First-principles data

With HSE06 on r2SCAN geometries, we obtain for an O atom (bonded to 3 Ga at 1.86 to 1.90 Å) (the higher in coupling of 2 such) in amorphous Ga-Zn oxide (Ga:Zn = 1:1) (defect-free, quenched sample 3) (remark: such values missed their lab check; a learned potential made the glass) a C_Q (e²qQ/h) of ¹⁷O of 6.53 MHz.

Calculations on an O atom (bonded to 3 Zn; 3.64 Å from the defect) at an O vacancy holding one H (charge +1; as H on metal; the missing O was bonded to 1 Ga and 3 Zn; nearest metals Ga at 1.8 Å, Zn at 2.0 Å, Zn at 2.3 Å, Zn at 2.8 Å and Ga at 3.4 Å) in amorphous In-Ga-Zn-O (In:Ga:Zn = 1:3:6) with HSE06 on r2SCAN geometries (remark: such values missed their lab check; a learned potential made the glass) yield a C_Q (e²qQ/h) of ¹⁷O of 3.26 MHz.

Calculations on an O atom (of a hydroxyl; neighbours In at 2.09 Å (which has 5 O), In at 2.18 Å (5 O); H at 0.968 Å; 0.97 Å from the defect) at interstitial H (charge +1; as a hydroxyl; nearest metals In at 2.5 Å, In at 2.6 Å, Ga at 2.9 Å, In at 3.2 Å and In at 3.5 Å) in amorphous InGaZnO4 of low density (5.53 g/cm³) with r2SCAN (remark: such values missed their lab check; a learned potential made the glass; the sign means little, as η is near 1) yield a C_Q (e²qQ/h) of ¹⁷O of -6.70 MHz and an electric-field-gradient (EFG) asymmetry η of 0.93.

Calculations on an O atom (bonded to 3 Ga; 2.90 Å from the defect) at an O vacancy holding one H (charge +1; as H on metal; the missing O was bonded to 4 Ga; nearest metals Ga at 1.9 Å, Ga at 2.2 Å, Ga at 2.3 Å, Ga at 2.5 Å and Ga at 3.3 Å) in amorphous oxide of In and Ga in the atomic ratio 1:5 with LAK on r2SCAN geometries (remark: such values missed their lab check; a learned potential made the glass) yield a C_Q (e²qQ/h) of ¹⁷O of 5.24 MHz.

With r2SCAN, we obtain for an O atom (bonded to 1 Ga and 3 Zn; to 1 Ga and 2 Zn without the defect; 2.79 Å from the defect) at interstitial H (charge -1; as a hydroxyl; nearest metals Zn at 2.2 Å, Zn at 2.4 Å, Zn at 2.5 Å, Zn at 2.6 Å and Zn at 2.7 Å) in amorphous oxide of Ga and Zn in the atomic ratio 1:2 (remark: such values missed their lab check; a learned potential made the glass; metals trap two of the electrons, and in HSE06 such forms are almost never as stable as charge +1; includes a lasting rearrangement of the glass) a C_Q (e²qQ/h) of ¹⁷O of -3.29 MHz and an electric-field-gradient (EFG) asymmetry η of 0.51.

Calculations on an O atom (bonded to 1 In and 2 Ga; 2.68 Å from the defect) at an O vacancy holding one H (charge +1; as H on metal; the missing O was bonded to 1 In and 2 Ga; nearest metals Ga at 1.7 Å, In at 2.0 Å, Ga at 2.6 Å, Ga at 3.3 Å and In at 3.4 Å) in amorphous oxide of In and Ga in the atomic ratio 1:2 with LAK on r2SCAN geometries (remark: such values missed their lab check; a learned potential made the glass) yield a C_Q (e²qQ/h) of ¹⁷O of 4.68 MHz.

With HSE06 on r2SCAN geometries, we obtain for an O atom (bonded to 2 In and 2 Zn; to 1 In and 2 Zn without the defect; 3.96 Å from the defect) at an O vacancy (charge +2; the missing O was bonded to 1 In and 3 Zn; nearest metals Zn at 2.0 Å, Zn at 2.1 Å, Zn at 2.5 Å, In at 2.8 Å and In at 2.9 Å) in amorphous oxide of In and Zn in the atomic ratio 1:2 (remark: such values missed their lab check; a learned potential made the glass; includes a lasting rearrangement of the glass) a C_Q (e²qQ/h) of ¹⁷O of 1.46 MHz.

Calculations on an O atom (bonded to 2 Ga and 1 Zn; 3.50 Å from the defect) at an O vacancy with one H 4.8 Å away (charge -1; as H on metal; the missing O was bonded to 1 In and 2 Zn; the metals nearest to the vacant site are In at 1.4 Å, Zn at 2.0 Å, Zn at 2.5 Å, Zn at 3.1 Å and Zn at 3.3 Å) in amorphous In-Ga-Zn oxide (In:Ga:Zn = 1:1:2) with r2SCAN (remark: such values missed their lab check; a learned potential made the glass; metals trap two of the electrons, and in HSE06 such forms are almost never as stable as charge +1) yield a C_Q (e²qQ/h) of ¹⁷O of 4.43 MHz and an electric-field-gradient (EFG) asymmetry η of 0.48.

Calculations on an O atom (bonded to 3 In; 2.93 Å from the defect) at an O vacancy holding two H (charge +2; as one H on metal and a hydroxyl; the missing O was bonded to 3 In and 1 Ga; nearest metals In at 2.1 Å, Ga at 2.2 Å, In at 2.2 Å, In at 2.5 Å and In at 3.4 Å) in amorphous In-Ga oxide (In:Ga = 3:1) with HSE06 on r2SCAN geometries (remark: such values missed their lab check; a learned potential made the glass) yield a C_Q (e²qQ/h) of ¹⁷O of 5.65 MHz.

With HSE06 on r2SCAN geometries, we obtain for an O atom (bonded to 3 Ga at 1.86 to 2.09 Å) in amorphous oxide of Ga and Zn in the atomic ratio 5:1 (defect-free, quenched sample 8) (remark: such values missed their lab check; a learned potential made the glass) a C_Q (e²qQ/h) of ¹⁷O of 4.99 MHz.

Calculations on an O atom (neighbours In at 2.10 Å (which has 4 O), In at 2.11 Å (5 O), In at 2.17 Å (5 O); 1.89 Å from the defect) at an O vacancy (charge +2; the missing O was bonded to 2 In and 1 Zn; nearest metals In at 2.4 Å, Zn at 2.6 Å, In at 2.8 Å, In at 3.0 Å and In at 3.1 Å) in amorphous oxide of In and Zn in the atomic ratio 2:1 with r2SCAN (remark: such values missed their lab check; a learned potential made the glass) yield a C_Q (e²qQ/h) of ¹⁷O of 3.66 MHz and an electric-field-gradient (EFG) asymmetry η of 0.64.

With HSE06 on r2SCAN geometries, we obtain for an O atom (bonded to 4 In; 3.24 Å from the defect) at an O vacancy (charge 0; the missing O was bonded to 4 In; nearest metals In at 1.9 Å, In at 2.1 Å, In at 2.3 Å, In at 2.8 Å and In at 3.9 Å) in amorphous In₂O₃ (remark: such values missed their lab check; a learned potential made the glass; the structure isn't a minimum in HSE06; it may ionize in a larger cell) a C_Q (e²qQ/h) of ¹⁷O of 3.44 MHz.

Calculations on an O atom (bonded to 1 Ga and 2 Zn at 1.78 to 1.98 Å) in amorphous oxide of Ga and Zn in the atomic ratio 2:1 (defect-free, quenched sample 7) with HSE06 on r2SCAN geometries (remark: such values missed their lab check; a learned potential made the glass) yield a C_Q (e²qQ/h) of ¹⁷O of 5.35 MHz.

With LAK on r2SCAN geometries, we obtain for an O atom (bonded to 4 In; 3.22 Å from the defect) at interstitial H (charge -1; as a hydroxyl; nearest metals Zn at 2.4 Å, Zn at 2.4 Å, Zn at 2.5 Å, In at 2.5 Å and In at 3.1 Å) in amorphous oxide of In and Zn in the atomic ratio 5:1 (remark: such values missed their lab check; a learned potential made the glass; metals trap two of the electrons, and in HSE06 such forms are almost never as stable as charge +1; includes a lasting rearrangement of the glass) a C_Q (e²qQ/h) of ¹⁷O of 1.28 MHz.

With LAK on r2SCAN geometries, we obtain for an O atom (bonded to 4 In; 3.79 Å from the defect) at interstitial H (charge -1; as a hydroxyl; nearest metals Ga at 2.7 Å, Zn at 2.7 Å, In at 2.8 Å, In at 3.0 Å and In at 3.2 Å) in amorphous In-Ga-Zn-O (In:Ga:Zn = 10:1:1) (remark: such values missed their lab check; a learned potential made the glass; it may ionize in a larger cell; metals trap two of the electrons, and in HSE06 such forms are almost never as stable as charge +1; includes a lasting rearrangement of the glass) a C_Q (e²qQ/h) of ¹⁷O of -2.24 MHz.

Calculations on an O atom (bonded to 3 In and 1 Ga; to 2 In and 2 Ga without the defect; 3.44 Å from the defect) at interstitial H (charge -1; as H on metal; nearest metals In at 1.8 Å, In at 2.0 Å, Ga at 2.7 Å, In at 3.5 Å and In at 3.6 Å) in amorphous oxide of In and Ga in the atomic ratio 2:1 with LAK on r2SCAN geometries (remark: such values missed their lab check; a learned potential made the glass; usually not the lowest form at this charge; includes a lasting rearrangement of the glass) yield a C_Q (e²qQ/h) of ¹⁷O of -2.28 MHz.